1. SrCaAu4 (P6/mmm): r²SCAN small-sphere absorption in water over the 400–700 nm range 24 μm²/μm³, small-sphere absorption in water over the 700–1350 nm range 14 μm²/μm³
2. K5NaO2Br2 (Amm2): r2SCAN+rVV10 E_above_hull 13 meV atom⁻¹, E_coh per atom 2.98 eV/atom, density ρ 2.65 g/cm^3
3. BaVO3 (Pm-3m): r2SCAN+U real relative permittivity (n² − k²) at 633 nm 5.3, ε2 at 633 nm 0.26
4. YCu5Ga2 (Immm): r²SCAN real relative permittivity (n² − k²) at 633 nm -14, ε2 at 633 nm 8.2
5. K3NaNp2Se6 (C2/m): r2SCAN+rVV10 E(VB) − E(VB−1) in the spin channel of the valence-band maximum 0.08 eV
6. delta-AuSn (P63/mmc): r²SCAN bulk modulus B0 86 GPa
7. Rb2CoMnCl6 (R-3m): HSE06 calculated smallest direct gap 4.13 eV
8. Mg14CrAl (P-6m2): r²SCAN formation energy per atom 0.04 eV/atom
9. C19H14N4OS (P-1): r2SCAN+rVV10 shifted to the HSE06 gap long-wavelength refractive index 1.92, high-frequency dielectric constant 3.69, index of refraction at 589 nm 2.04, birefringence Δn at long wavelengths 0.522, birefringence value (Δn) at λ = 589 nm 0.654, constringence 8.0
10. cubic Sr2MgMoO6: r2SCAN shifted to the HSE06 gap long-wavelength refractive index 2.16, high-frequency dielectric constant 4.67, index of refraction at 589 nm 2.26, constringence 16, threshold energy for direct absorption of 1 per micrometer 3.66 eV, calculated absorption threshold measured from the band-gap energy 0.26 eV
11. Hf2MnCo (P4/mmm): r²SCAN closest Hf–Mn contact distance 2.71 angstrom, closest Hf–Co contact distance 2.74 angstrom
12. SrBeAsF (P4/nmm): r2SCAN shifted to the HSE06 gap long-wavelength refractive index 2.52, high-frequency dielectric constant 6.33, index of refraction at 589 nm 2.72, birefringence Δn at long wavelengths 0.253, birefringence value (Δn) at λ = 589 nm 0.372, threshold energy for direct absorption of 1 per micrometer 2.69 eV
13. LaAgAl (Imm2): r²SCAN Al 3p orbital occupancy per atom 2.3, band center ε_3p − EF of occupied Al states -1.86 eV
14. TiTe (I41md): r²SCAN Bader partial charge averaged over Ti sites 1.22 e, Bader partial charge averaged over Te sites -1.22 e
15. BiSc4Se3 (Pmmm): r²SCAN bulk modulus B0 79 GPa
16. CaRh2Zn2B (P4/mmm): r²SCAN small-sphere absorption in water over the 400–700 nm range 18 μm²/μm³, small-sphere absorption in water over the 700–1350 nm range 6.6 μm²/μm³